Calculated properties

Calculations on I trapped at a vacancy of Ta in TaN (P-6m2) (I next to 6 N and 8 Ta, including the vacancy's formation, I taken from I2 gas, removed Ta referred to the pure element) with r2SCAN+rVV10 on rescaled r2SCAN geometries (remark: not checked against measurements) yield a heat of solution without zero-point correction of 9.07 eV and a solution energy E_sol with r²SCAN ZPE of 9.09 eV.
Calculations on Sb_{C} in W₂C (P3̄1m) (the lowest of the inequivalent sites) with DFT (r2SCAN) (remark: not checked against measurements) yield a solution energy of Sb relative to bulk Sb and diamond of 7.43 eV.
Calculations on fluorine trapped by the titanium vacancy in Ti₂AlC (P6₃/mmc) (F next to 3 Ti, one Al atom moved from its own site to a site of Ti, including the vacancy's formation, F taken from HF with release of H2, removed Ti referred to the pure element) with r2SCAN+rVV10 on rescaled r2SCAN geometries (remark: not checked against measurements) yield a heat of solution without zero-point correction of 2.25 eV and a solution energy E_sol with r²SCAN ZPE of 2.19 eV.
Calculations on Ga_{V} in V₂N (P3̄1m) (rich limits set by the pure elements or spontaneous vacancies, ignoring other compounds) with RPBE on r2SCAN geometries (remark: not checked against measurements) yield a heat of solution of bulk gallium at the V-rich limit of 2.61 eV and a heat of solution of bulk gallium at the N-rich limit of 1.34 eV.
Calculations on Naᵢ in TiC (Fm3̄m) with RPBE on r2SCAN geometries (remark: not checked against measurements; it pushes an atom of C off its site) yield a heat of solution of Na from bulk sodium of 7.07 eV.
Calculations on Sᵢ in Ru₂Al₃ (I4/mmm) (most stable site, S next to 2 Al and 4 Ru, S taken from S2 gas) with RPBE on rescaled r2SCAN geometries (remark: not checked against measurements) yield a heat of solution without zero-point correction of 1.74 eV and a solution energy E_sol with r²SCAN ZPE of 1.80 eV.
With PBEsol on r2SCAN geometries, we obtain for Ni_{B} in HfB₂ (P6/mmm) (remark: not checked against measurements; may not be converged with the cell's size) a heat of solution of nickel (references: bulk Ni and bulk B) of 1.92 eV.
Calculations on an added Ru atom in a-Y₂Si₂O₇ (charge +4, Fermi level at mid-gap, mean over cells' lowest sites) with r2SCAN+rVV10 on r2SCAN geometries (remark: not checked against measurements; a learned potential made the glass) yield a solution energy relative to a free Ru atom of -1.45 eV.